DFT results

Task: estimate the transition-state theory on r²SCAN+rVV10 result for the reaction N-H* + ZrCp(NMe2)3 → N-Zr(C5H5)(NMe2)2* + HNMe2 (first ligand exchange) on (101)-oriented alpha-cristobalite SiO2 with a surface concentration of 4.9 NH2/nm2 (simulation box cross-sectional area: 1.63 nm2) (remark: this method missed its lab check on barriers; the surface is metastable, as it has a lower form).
Answer: log10(k/s⁻¹) from the adsorbed state at 100 °C 7.9, log10(k/s⁻¹) from the adsorbed state at 200 °C 8.8, log10(k/s⁻¹) from the adsorbed state at 300 °C 9.4 and log10(k/s⁻¹) from the adsorbed state at 400 °C 9.8